Compound & Symmetry & System & Theory & Result \\
\hline
trigonal Sr9Pb3N2 & P-3m1 & - & r2SCAN meta-GGA & cell volume per atom 31.8 Å³/atom \\
orthorhombic ordered MgTe0.75Se0.25 & Pmn21 & temperature: 300 & r2SCAN meta-GGA & r2SCAN Boltzmann-transport lattice thermal conductivity κ_l along the best-conducting direction at 300 K 9.90 W/(m·K); r2SCAN-BTE orientationally averaged lattice thermal conductivity at 300 K in the isotopically pure limit 9.09 W/(m·K); Γ_4ph/Γ_total of heat-carrying phonons at 300 K (r2SCAN, BTE) 15.1 %; cutoff MFP giving half of the total lattice thermal conductivity at 300 K by the BTE with the r2SCAN meta-GGA 128.3 nm; κ_L along a at 300 K (BTE, r2SCAN) 8.25 W/(m·K); κ_L along b at 300 K (r2SCAN, phonon BTE) 7.97 W/(m·K) \\
β-HfMo2O8 & C2/c & gap: HSE06, wavelength: 589, thickness: 500 & r2SCAN with independent particles and HSE06's gap & polarization anisotropy of the absorption onset 0.12 eV; linear absorption coefficient at a wavelength of 589 nm 0.00 per μm; photovoltaic efficiency limit for an absorber thickness of 500 nm 0.0 %; high-frequency dielectric constant ε_∞ in the independent-particle approximation 4.68; Abbe coefficient 25.9 \\
Ge5Te6 & R-3m & - & vdW-DF-cx & cell volume per atom 26.6 Å³/atom \\
PbY3N2 & P63/mmc & (20-21) surface & r2SCAN meta-GGA & surface energy γ 1.23 J m-2 \\
hexagonal Ca10V6O25 & P-6 & - & HSE06 hybrid DFT & BTE-calculated κ_latt in the direction of easiest heat flow at 300 K (DFT-HSE06) 1.32 W/(m·K) \\
InGa2Te3 & C2/m & - & r2SCAN meta-GGA & E_f -0.44 eV/atom \\
monoclinic GdMoO4F & P21/c & - & r2SCAN+U & E_f -2.96 eV/atom \\
chalcopyrite AgAlSe2 & I-42d & temperature: 300 & PET-OMAD, anharmonic (SCPH), on a structure that the potential relaxed and DFT didn't & anharmonicity score at 300 K for classical nuclei from SCPH with an ML potential 0.28 \\
orthorhombic ScSbTe3 & Pnma & - & r2SCAN meta-GGA & clamped-ion permittivity ε_∞ computed with the r2SCAN functional 12.81 \\
monoclinic GeSb2O5 & C2/c & - & HSE06 hybrid DFT & cell volume per atom 15.3 Å³/atom \\
tetragonal CdBeSe2 & I-42d & - & TASK & calculated difference between the minimum direct gap and the fundamental gap with the TASK functional 0.00 eV \\
triclinic LiBeBO3(0 0 1) & P-1 & - & r2SCAN meta-GGA & ionization energy 6.77 eV \\
orthorhombic MgHfN2 & Pnma & - & r2SCAN meta-GGA & net spin moment 0.00 μB/atom \\
AgGe2Te3 & Immm & (103) surface & r2SCAN+rVV10 & surface energy γ 0.38 J m-2 \\
monoclinic Ba2Ru3O8(1 1 0) & C2/m & - & r2SCAN meta-GGA & surface energy γ 0.77 J m-2 \\